Computed values

formula  symmetry  theory  result
BaAg6In6  Immm  r2SCAN  unscreened Drude ħω_p 4.67 eV; minimum unscreened plasma energy over polarizations 4.25 eV; lowest-energy plasmon 9.69 eV; quasi-static Q_LSPR (−ε1/ε2) at 633 nm 0.83; solar-weighted absorptance of an optically thick sample 27 %; fraction of daylight transmitted by a 10-nm-thick film 20 %
Sr2Pd4In3Bi  P-4m2  r2SCAN  unscreened Drude ħω_p 4.21 eV; minimum unscreened plasma energy over polarizations 2.65 eV; lowest-energy plasmon 10.44 eV; quasi-static Q_LSPR (−ε1/ε2) at 633 nm 1.5; solar-weighted absorptance of an optically thick sample 30 %; fraction of daylight transmitted by a 10-nm-thick film 47 %
HfPdAl  P-62m  r2SCAN  unscreened Drude ħω_p 2.94 eV; minimum unscreened plasma energy over polarizations 0.99 eV; lowest-energy plasmon 16.31 eV; solar-weighted absorptance of an optically thick sample 43 %; fraction of daylight transmitted by a 10-nm-thick film 17 %; hyperbolic bandwidth 0.33 eV
Ca3Au9Sn2  Immm  r2SCAN  unscreened Drude ħω_p 4.30 eV; minimum unscreened plasma energy over polarizations 3.74 eV; lowest-energy plasmon 11.28 eV; quasi-static Q_LSPR (−ε1/ε2) at 633 nm 0.90; solar-weighted absorptance of an optically thick sample 30 %; fraction of daylight transmitted by a 10-nm-thick film 30 %
HfPd2Bi  P4/mmm  r2SCAN  unscreened Drude ħω_p 5.05 eV; minimum unscreened plasma energy over polarizations 3.68 eV; lowest-energy plasmon 12.56 eV; solar-weighted absorptance of an optically thick sample 44 %; fraction of daylight transmitted by a 10-nm-thick film 24 %; hyperbolic bandwidth 0.00 eV
ScTaCoRu  F-43m  r2SCAN  unscreened Drude ħω_p 3.38 eV; lowest-energy plasmon 16.00 eV; solar-weighted absorptance of an optically thick sample 47 %; fraction of daylight transmitted by a 10-nm-thick film 19 %; average interband ε₂ between 800 and 2500 nm 29
ZrRh2  P63/mmc  r2SCAN  unscreened Drude ħω_p 3.65 eV; minimum unscreened plasma energy over polarizations 3.21 eV; lowest-energy plasmon 9.98 eV; solar-weighted absorptance of an optically thick sample 43 %; fraction of daylight transmitted by a 10-nm-thick film 11 %; hyperbolic bandwidth 0.00 eV
NbCr3Ga2C2  P3m1  r2SCAN  unscreened Drude ħω_p 2.53 eV; minimum unscreened plasma energy over polarizations 0.96 eV; lowest-energy plasmon 19.14 eV; solar-weighted absorptance of an optically thick sample 46 %; fraction of daylight transmitted by a 10-nm-thick film 21 %; hyperbolic bandwidth 0.00 eV
Sr2Cu4Sb3As  P-4m2  r2SCAN  unscreened Drude ħω_p 4.38 eV; minimum unscreened plasma energy over polarizations 2.30 eV; lowest-energy plasmon 13.81 eV; solar-weighted absorptance of an optically thick sample 49 %; fraction of daylight transmitted by a 10-nm-thick film 41 %; hyperbolic bandwidth 0.35 eV
Hf2ZnGe  P21/m  r2SCAN  unscreened Drude ħω_p 4.15 eV; minimum unscreened plasma energy over polarizations 2.70 eV; lowest-energy plasmon 17.44 eV; solar-weighted absorptance of an optically thick sample 50 %; fraction of daylight transmitted by a 10-nm-thick film 31 %; hyperbolic bandwidth 0.00 eV
Ca2Mg3Ga4  Cmce  r2SCAN  unscreened Drude ħω_p 3.63 eV; minimum unscreened plasma energy over polarizations 2.65 eV; lowest-energy plasmon 12.37 eV; quasi-static Q_LSPR (−ε1/ε2) at 633 nm 0.56; solar-weighted absorptance of an optically thick sample 31 %; fraction of daylight transmitted by a 10-nm-thick film 21 %
Zr2NiAl  P-1  r2SCAN  unscreened Drude ħω_p 2.68 eV; minimum unscreened plasma energy over polarizations 2.26 eV; lowest-energy plasmon 16.29 eV; quasi-static Q_LSPR (−ε1/ε2) at 633 nm 0.18; solar-weighted absorptance of an optically thick sample 40 %; fraction of daylight transmitted by a 10-nm-thick film 25 %
Ag8Au2Sn  C2/m  r2SCAN  unscreened Drude ħω_p 6.59 eV; minimum unscreened plasma energy over polarizations 6.21 eV; quasi-static Q_LSPR (−ε1/ε2) at 633 nm 2.2; solar-weighted absorptance of an optically thick sample 19 %; fraction of daylight transmitted by a 10-nm-thick film 39 %; hyperbolic bandwidth 0.00 eV
Rb3Ag2F6  I4/mmm  r2SCAN  unscreened Drude ħω_p 2.06 eV; minimum unscreened plasma energy over polarizations 0.01 eV; lowest-energy plasmon 1.65 eV; interband threshold energy Eib 0.64 eV; width of the transparent window on the high-energy side of the plasmon 2.62 eV; solar-weighted absorptance of an optically thick sample 76 %
Ni3RhPt4  I4/mmm  r2SCAN  unscreened Drude ħω_p 5.63 eV; minimum unscreened plasma energy over polarizations 5.07 eV; lowest-energy plasmon 22.55 eV; quasi-static Q_LSPR (−ε1/ε2) at 633 nm 0.74; solar-weighted absorptance of an optically thick sample 25 %; fraction of daylight transmitted by a 10-nm-thick film 17 %
Sc3ZrAl8  R3m  r2SCAN  unscreened Drude ħω_p 3.05 eV; minimum unscreened plasma energy over polarizations 2.55 eV; lowest-energy plasmon 15.54 eV; solar-weighted absorptance of an optically thick sample 41 %; fraction of daylight transmitted by a 10-nm-thick film 15 %; hyperbolic bandwidth 0.00 eV